Q: What does DFT (PBEsol) give for cubic Cu₄AuLa (F4̄3m, cubic)?
A: The resistivity ρ at 300 K is 23.1 micro-ohm cm.

Task: estimate the DFT (PBEsol) result for monoclinic ZnSrAs (C2/m, monoclinic).
Answer: isotropic aggregate VS 2.219 km s⁻¹ and Debye temperature from elastic constants 253.5 K

Task: estimate the N12 result for trigonal RuNb₂TaN₄ (P3m1, trigonal) (remark: doubtful: it includes the strain energy of another functional's geometry).
Answer: heat of formation -0.55 eV/atom

Task: estimate the r2SCAN meta-GGA result for YSeF (P-6m2).
Answer: theoretical bandgap 1.89 eV

Task: estimate the PET-OMat-S (machine-learned potential) result for tetragonal W₂V₃ (I4/mmm, tetragonal).
Answer: cell volume per atom 14.4 A^3/atom

Task: estimate the DFT (PBEsol) result for orthorhombic Fe₄Eu₂AsP₃ (Amm2, orthorhombic).
Answer: isotropic aggregate VS 3.259 km s⁻¹ and Debye temperature from elastic constants 436.7 K

Q: What does PET-OMat-S (machine-learned potential) give for rhombohedral perovskite CrLaO₃ (remark: not the ground state)?
A: The minimum optical phonon frequency ω_min at the Γ point (imaginary modes negative) is 45.90 cm⁻¹.

Task: estimate the DFT (PBEsol) result for BaMg2As2O8 (R-3) (remark: without LO-TO splitting).
Answer: highest Γ-point phonon frequency 882 cm⁻¹

Q: What does DFT (PBEsol) give for monoclinic WV₂O₈ (Cm, monoclinic)?
A: The bulk modulus B0 is 105 GPa.

Q: What does MVS give for monoclinic AlLaPAs (Cm, monoclinic)?
A: The theoretical bandgap is 0.56 eV.

Q: What does HSE06 hybrid DFT give for rhombohedral InScN₂ (R3̄m, rhombohedral)?
A: The theoretical bandgap is 3.12 eV.

Q: What does HISS give for trigonal Mn₂SrSb₂ (P3̄m1, trigonal) (remark: not the ground state; doubtful: it relaxed to a cell whose proportions differ from the given one's by over 8%)?
A: The magnetization M is 2.00 μ_B/atom.